Calculated properties

At the r²SCAN+rVV10 and r²SCAN level, Sr5Bi2Te2S6 (P-3m1) shows a hole polaron mass of 4.0 m_e.
At the r²SCAN+U shifted to the HSE06 gap level, FeV2O5 (Cmcm) shows a refractive index at 589 nm of 1.49.
According to r²SCAN, CuAu2Zn4 (R-3m) has a field gradient Vzz (Au) of 1.02 ×10²¹ V/m², a field gradient's asymmetry (Au) of 0.00, a quadrupole coupling size (Au) of 13.5 MHz and a highest NQR line (Au) of 6.74 MHz.
At the r²SCAN level, Na2PdS2 (Cmc2_1) shows a hole polaron mass of 3.3 m_e.
According to r²SCAN+rVV10, Sr2NiSi (R3m) has an energy of formation of -0.37 eV/atom.
According to r²SCAN+SOC, YFe2B6 (Immm) has an orbital moments (spins along [0 1 −0.39], Fe) of 0.022 μB and an orbital moments (spins along a, Fe) of 0.022 μB.
At the r²SCAN with HSE06 band edges level, antisite calcium on the magnesium sublattice in collinsite (Ca2Mg(PO4)2·2H2O) (at the chemical potential limit most favorable to the defect) shows a formation energy with Fermi level in mid gap of 0.75 eV.
At the HSE level, interstitial hydrogen in RbZn2(HPO4)(PO4) (P-1) shows a transition level below conduction band (+1/-1) of 2.23 eV.
According to r²SCAN+rVV10 with HSE06 band edges, interstitial Rb in Rb3Tl2I5 (C2/m) (in the growth that favours it most) (remark: further charges may be stable) has a formation energy with Fermi level at valence band top (charge +1) of -0.73 eV.
At the r²SCAN shifted to the HSE06 gap level, FeCr2Se4 (C2/m) shows a birefringence at 589 nm of 0.324.
At the r²SCAN+SOC level, Ti3MnC2As2 (P3m1) shows an orbital moments (spins along c, Mn) of 0.012 μB and an orbital moments (spins along a, Mn) of 0.015 μB.
According to r²SCAN with HSE06 band edges, an oxygen vacancy in RbNbO3 (P4mm) (multiplicity 2, Wyckoff letter c, fractional position 0.5, 0, 0.6) (remark: further charges may be stable) has a transition level below conduction band (+2/+1) of 0.15 eV.
At the r²SCAN+rVV10 level, PdGa(110) deposited on trigonal GeO2(10-11) shows an interface dipole of -0.10 eV.
At the r²SCAN+SOC level, BiInO3 (Pcca) shows a undoped carriers of each sign (900 K) of 2.8e+15 per cm³.
At the r²SCAN level, BaScPt2Al (I-4m2) shows a field gradient Vzz (Pt) of 33.7 ×10²¹ V/m² and a field gradient's asymmetry (Pt) of 0.48.
According to r²SCAN, the Mössbauer signal from 193Ir nuclei in Ca2Rh4IrB4 (Fmmm) has a quadrupole splitting (Ir) of 4.03 mm/s, a field gradient Vzz (Ir) of 25.7 ×10²¹ V/m² and a field gradient's asymmetry (Ir) of 0.33.
At the r²SCAN level, BaPdIrO6 (P312) shows a field gradient Vzz (Ir) of 10.6 ×10²¹ V/m² and a field gradient's asymmetry (Ir) of 0.00.
According to r²SCAN+rVV10, Fm-3m CdF2(110) on Cmc21 SrBi2Ta2O9(100) has a work of separation of 0.83 J/m² and an interface dipole of 0.94 eV.
At the r²SCAN+SOC level, holes in Ba3V2Se8 (R-3m) (remark: The undoped crystal's own electrons and holes change the coefficient by 10 μV/K or more up to 10¹⁸ per cm³ at 900 K, and the second set's often at heavier doping and lower temperature too. Those values hang on the gap, and on giving electrons and holes the same relaxation time. r2SCAN usually makes a gap too narrow. HSE06 gives these bands a gap of 1.50 eV) shows a highest power factor over relaxation time (300 K) of 8.1 ×10¹⁰ W/(m K² s).
At the r²SCAN+SOC level, CrCoSi2 (P2_1) shows a magnetic anisotropy constant of 0.14 MJ/m³ and a magnetic anisotropy energy of 0.040 meV per magnetic atom.
According to r²SCAN+SOC, Sc3CoIr2 (Cmmm) has a magnetic anisotropy constant of 0.29 MJ/m³ and a magnetic anisotropy energy of 0.18 meV per magnetic atom.
At the r²SCAN level, Hf4FeP (P4/mcc) shows a Curie temperature of 323 K, a mean field temperature of 536 K, a Curie Weiss temperature of 536 K and a magnon bandwidth of 299 meV.
According to HSE06+SOC, holes in Nb2NiSe2S4 (C2/m) has a Seebeck coefficient at 300 K (doping 1e+18 per cm³) of -5 μV/K.
At the r²SCAN+rVV10 level, monolayer WSSe (Se side down) on Ir(110) shows a change of vacuum level on adding the sheet of -0.002 eV.